Simulation summary

- Fe2SbAsS2 (space group #2): revPBE (remark: doubtful: it includes the strain energy of another functional's geometry) formation energy -0.3 eV per atom
- Ta3Ge4Si2 (space group C222): SevenNet-l3i5 (machine-learned potential) formation energy -0.3 eV per atom